{"compound": "α-quartz SiO₂", "system": "V(O)–V(Si) pair, net spin 0 μB at charge +2 and 1 μB at charge +1, in a metastable form at charge +2", "method": "DFT (r2SCAN)", "remark": "a lower electronic state was found; it has rearranged away from the named sites; one charge is never the lowest (negative U); an unsure charge correction; one vibration describes it poorly; less sure for a partly filled level; one charge would lose its carrier to a band; such values missed their lab check", "effective phonon frequency ħΩ for charge state +2 in the +2/+1 configuration coordinate diagram [meV]": 48, "Huang-Rhys parameter for charge state +1, from the relaxed geometry of charge state +2": 100, "effective phonon frequency ħΩ for charge state +1 in the +2/+1 configuration coordinate diagram [meV]": 34}
{"compound": "m-HfO₂", "system": "point defect Os(Hf), net spin 1 μB at charge +3 and 2 μB at charge +2", "method": "DFT (r2SCAN)", "remark": "such values missed their lab check", "effective phonon frequency ħΩ for charge state +3 in the +3/+2 configuration coordinate diagram [meV]": 30, "relaxation energy in charge state +2, from the equilibrium geometry of charge state +3 [eV]": 0.75, "Huang-Rhys parameter for charge state +2, from the relaxed geometry of charge state +3": 18, "effective phonon frequency ħΩ for charge state +2 in the +3/+2 configuration coordinate diagram [meV]": 32, "emission linewidth at 0 K for electron capture by the +3 charge state [eV]": 0.47}